Calculated properties

LaLiS2 [P-3m1] | r²SCAN | conduction-band effective mass: 0.79 mₑ
AgKO2 [C2/c] | AM05 | calculated electronic band gap: 1.3 eV
O4PtZr [I4_1md] | SevenNet-l3i5 (machine-learned potential) | incompressibility: 208 GPa
MoPt2 [I4/mmm] | HSE (remark: without LO-TO splitting) | ω_max(Γ): 177 cm^-1